First-principles data

[r2SCAN with HSE06 band edges] cubic CeO2, F_O center, optimal growth conditions for forming the defect (remark: further charges may be stable): formation energy with Fermi level in mid gap = -1.19 eV
[r2SCAN with HSE06 band edges] MgCd2S3 (space group No. 44), S_Cd center, optimal growth conditions for forming the defect: formation energy with Fermi level in mid gap = 2.14 eV
[r2SCAN+rVV10 with HSE06 band edges] Ge8Se7S (space group No. 2), N_S center, optimal growth conditions for forming the defect (remark: further charges may be stable): formation energy with Fermi level in mid gap = 1.78 eV
[r2SCAN with HSE06 band edges] CuAuIn2S4 (space group Fmm2), F on S's site, site 8d at 0.22 0 0.86, in the growth that favours it most: formation energy with Fermi level in mid gap = 0.86 eV
[r2SCAN with HSE06 band edges] Sr2Bi2O7 (space group Imma), interstitial O, in equilibrium with the phases into which the crystal would decompose: formation energy with Fermi level in mid gap = 1.41 eV
[r2SCAN with HSE06 band edges] BaZn(CO3)F2 (space group No. 176), F_O center, optimal growth conditions for forming the defect (remark: further charges may be stable): formation energy with Fermi level in mid gap = 2.01 eV
[r2SCAN with HSE06 band edges] Hf3SnO8 (space group No. 3), Al_Sn center, optimal growth conditions for forming the defect: formation energy with Fermi level in mid gap = 0.69 eV
[r2SCAN with HSE06 band edges] Cu3N (space group Pm-3m), interstitial Cu, in equilibrium with the phases into which the crystal would decompose: formation energy with Fermi level in mid gap = -0.19 eV
[r2SCAN with HSE06 band edges] CdZn4Se4S (space group No. 44), Li_Zn center, 4d site at (0, 0.4, 0.02), at the chemical potential limit giving the lowest defect formation energy: formation energy with Fermi level in mid gap = 0.09 eV
[r2SCAN with HSE06 band edges] rutile SnO2 (space group No. 136), S_O center, optimal growth conditions for forming the defect: formation energy with Fermi level in mid gap = 2.45 eV
[r2SCAN with HSE06 band edges] PrHo3S6 (space group P21/m), Pr vacancy, in the growth that favours it most (remark: further charges may be stable): formation energy with Fermi level in mid gap = 2.06 eV
[r2SCAN with HSE06 band edges] Cu2ScGaO4 (space group P-3m1), Er on Cu's site, in the growth that favours it most (remark: further charges may be stable): formation energy with Fermi level in mid gap = 4.20 eV